{"compound": "a-In–Ga–Zn–O with cation ratio In:Ga:Zn = 1:1:2", "system": "Ga atom (bonded to 4 O; 3.04 Å from the defect) at an O vacancy (charge +2; the missing O was bonded to 1 Ga and 2 Zn; nearest metals Zn at 2.4 Å, Zn at 2.5 Å, Ga at 3.0 Å, Zn at 3.1 Å and Ga at 3.3 Å)", "method": "r2SCAN", "remark": "such values missed their lab check; a learned potential made the glass; the sign means little, as η is near 1", "⁷¹Ga quadrupolar coupling constant C_Q [MHz]": 17.8, "EFG asymmetry parameter η": 0.94}
{"compound": "fluorinated monoclinic HfO2(-111), with 18.3 F per nm²", "system": "one impact of a neutral 25 eV Ne atom, incident along the normal, on a line that passes 1.14 Å from F 1.0 Å above the top and 1.30 Å from Hf 0.5 Å below the top, slab at 0 K, depths below the host's highest atom, negative above it", "method": "r2SCAN molecular dynamics", "remark": "one trajectory, not a mean", "instantaneous slab kinetic energy (t = 31.8 fs) [eV]": 6.94, "instantaneous slab kinetic energy (t = 65.4 fs) [eV]": 8.04, "instantaneous slab kinetic energy (t = 107.3 fs) [eV]": 8.84, "instantaneous slab kinetic energy (t = 149 fs) [eV]": 8.57, "instantaneous slab kinetic energy (t = 223.6 fs) [eV]": 7.74}
{"compound": "Rh(C2H4)2(acac)* on Rh(100)", "system": "acac: acetylacetonate", "method": "rev-vdW-DF2", "ΔZPE of adsorption [eV]": -0.11, "sum of net atomic Bader charges over the adsorbate [e]": -0.43, "ΔWF on adsorption, 1.82 nm² per adsorbate [eV]": -0.91, "highest-frequency harmonic mode of the adsorbate [cm⁻¹]": 3118}
{"compound": "a-AlN", "system": "reaction Al-N + CH3OH → Al-OCH3 + H-N of one molecule with one Al-N bond, one site picked for a low TS, d(Al–N) = 1.86 Å, CN(attacked Al) = 4 N, CN(leaving N) = 4 Al, ∠Al–N–Al = 86°, 107°, 162° to the bond", "method": "rev-vdW-DF2 on r2SCAN+rVV10 geometries", "remark": "the same calculation in r2SCAN+rVV10 missed its lab check on reaction energies; a learned potential made the glass; other bonds change too; the search is unsure in glasses with a metal; the molecule falls apart with no barrier; the attacked bond doesn't fully break", "energy of the product minus that of the free molecule plus the empty glass [eV]": 1.88}
{"compound": "hcp Ru(0001) / Nb-terminated A15 Nb3Al(001) junction", "system": "bottom-to-top order, 17:4 surface-cell match, maximum strain 1.6%, 7° twist between close-packed rows of successive crystals", "method": "r2SCAN", "remark": "an idealized interface; the two crystals' first layers interlock", "interlayer spacing between the lower Ru and the upper Nb3Al [Å]": 0.42}
{"compound": "cubic GaAs", "system": "Fe(i), most stable configuration of each charge state", "method": "DD-r2SCAN", "lowest principal elastic dipole moment at charge +1 and EF = Ev (positive sign: defect expands the lattice) [eV]": 3.8, "P2 (principal elastic dipole components ordered P1 ≤ P2 ≤ P3, positive = expansive), q = +1, EF = E_VBM [eV]": 3.8, "largest eigenvalue of the defect force-dipole tensor at charge +1, with the Fermi level at the valence band edge (positive when the defect expands the lattice) [eV]": 5.0}
{"compound": "the reaction SiH3Cl* → SiH3* + Cl* on Ru/Si-terminated CsCl-type RuSi(110) precovered with 2.1 tmm per nm²", "system": "0.97 nm² cell, tmm: trimethylenemethane", "method": "harmonic transition-state theory on optB88-vdW//rev-vdW-DF2", "remark": "the same calculation in rev-vdW-DF2 missed its lab check on clean surfaces' barriers; the barrier may be too high, as the path starts above the reactants' lowest state; the path may rise further; only an estimate, as no saddle converged", "common logarithm of the rate constant of the back reaction in s⁻¹ per site, at 300 °C and unit coverages": 6.4, "log₁₀ of the reaction probability per gas-surface collision at 300 °C, without blocking by the layer": 0.0}
{"compound": "α-In2Se3-type monolayer of Ga2S2Se (S-Ga-Se-Ga-S from the bottom)", "system": "polar start, lower cation fourfold and upper cation sixfold coordinated, relaxed", "method": "PBEsol with spin-orbit coupling", "remark": "not checked against measurements", "valence band maximum at the Γ point with respect to the top-surface vacuum level [eV]": -6.030, "conduction band edge at Γ with respect to the vacuum level above the slab [eV]": -5.210}
{"compound": "clean Ru(0001) single-crystal surface", "system": "ordered monolayer of the amine C18H39N (R-NH2 → RNH2*, R = octadecyl), packing density 5.29 molecules/nm², 1 per supercell", "method": "optB88-vdW on rev-vdW-DF2 geometries", "remark": "not checked against measurements; noisy by about 0.05 eV", "work function of the bare surface [eV]": 5.31}
{"compound": "H interstitial in amorphous In-Zn-O (In:Zn = 1:2)", "system": "156-atom cell, configuration 7", "method": "HISS + transition-state theory with r2SCAN prefactors", "remark": "a learned potential made the glass; the activation energy is too high, to judge by measurements; corrected for the glass's own relaxation", "Arrhenius activation energy of the defect diffusivity (q = +1, 100–400 °C) [eV]": 0.99, "log10 of the Arrhenius prefactor of the diffusivity in cm²/s for charge +1 between 100 and 400 °C": -1.8}
{"compound": "adlayer of ZrCp on Al-terminated D023-ZrAl3(110)", "system": "surface cell area 1.47 nm²", "method": "RPBE//rev-vdW-DF2", "remark": "not checked against measurements", "E_form per adsorbate (mean, 0.7 nm⁻², reference states Zr(s), CH4(g), H2(g)) [eV]": 4.44, "E_form per adsorbate (mean, 1.4 nm⁻², reference states Zr(s), CH4(g), H2(g)) [eV]": 4.48, "E_form per adsorbate (mean, 2.0 nm⁻², reference states Zr(s), CH4(g), H2(g)) [eV]": 4.59, "E_form per adsorbate (mean, 2.7 nm⁻², reference states Zr(s), CH4(g), H2(g)) [eV]": 4.76, "E_form per adsorbate (mean, 3.4 nm⁻², reference states Zr(s), CH4(g), H2(g)) [eV]": 5.18, "E_form per adsorbate (mean, 4.1 nm⁻², reference states Zr(s), CH4(g), H2(g)) [eV]": 5.59}
{"compound": "the aqueous cleavage of the In-As bond of In(OH)2(H2O)-AsH2 (a cluster model of InAs) by OH⁻", "system": "4 further explicit waters, etchant at 1 mol/L, an alternative to the lowest path found, hydrolysis", "method": "LC-ωPBE-D3(BJ)/SMD//B3LYP-D4", "remark": "this method missed its lab check; the metal has fewer neighbors than in many solids, so may react far more easily than its film; the metal may hold too few waters; ωB97M-V's barriers on metals are below measured ones", "Δ‡G at 25 °C (greatest increase from the reactants or any preceding local minimum) [kJ mol⁻¹]": 107.7}
{"compound": "hydroxylated α-Al2O3(0001) with a bridging OH density of 15.3 nm⁻²", "system": "band of the Si-O stretch of O bonded to two Al and Si (mixed with the bend of OH bonded to two Al; skeletal bend at Si bonded to three C and O; one mode per cell) at the reacting site before the step O-SiMe3* + Al2Me6 → O-Al2Me5* + SiMe4 (earlier: SiMe3(NMe2) binds at O-H and loses NMe2 as HNMe2), cell area 1.4 nm²", "method": "PBEsol", "remark": "not checked against measurements; rough, from few k-points", "in-plane IR intensity per cell (x + y) [km/mol]": 67}
{"compound": "amorphous oxide of Ga and Zn in the atomic ratio 1:1", "system": "O atom (neighbours Ga at 1.90 Å (which has 4 O), Ga at 1.93 Å (3 O), Zn at 2.06 Å (4 O), Zn at 2.20 Å (4 O); 2.77 Å from the defect) at an O vacancy holding one H (charge +1; as H on metal; the missing O was bonded to 2 Ga and 1 Zn; nearest metals Ga at 1.8 Å, Ga at 2.7 Å, Zn at 3.0 Å, Zn at 3.5 Å and Ga at 3.6 Å)", "method": "r2SCAN", "remark": "such values missed their lab check; a learned potential made the glass; the sign means little, as η is near 1", "nuclear quadrupole coupling constant C_Q of ¹⁷O [MHz]": -1.76, "EFG asymmetry parameter η": 0.83}
{"compound": "gas-phase protolysis Pt(acac)2 + (CH3)2NNH2 → Pt(CH3N(CH3)NH)(acac) + Hacac", "system": "Hacac: acetylacetone (enol), acac: acetylacetonate", "method": "PBE0-D3(BJ)//ωB97X-D3(BJ)", "remark": "the same calculation in ωB97M-V missed its lab check on transition metals' reaction enthalpies", "enthalpy of reaction at 298 K [kJ mol⁻¹]": 51.7}
{"compound": "CH3N* → CH2N* + H* on the Al-terminated NiAl(100) surface", "method": "harmonic transition-state theory on rev-vdW-DF2", "remark": "this method missed its lab check on barriers", "log₁₀ of the forward rate constant kf (s⁻¹) at 200 °C": 10.2, "log₁₀ of the forward rate constant kf (s⁻¹) at 300 °C": 10.7, "log₁₀ of the forward rate constant kf (s⁻¹) at 400 °C": 11.0, "common logarithm of the rate constant of the back reaction in s⁻¹ per site, at 300 °C and unit coverages": 9.2}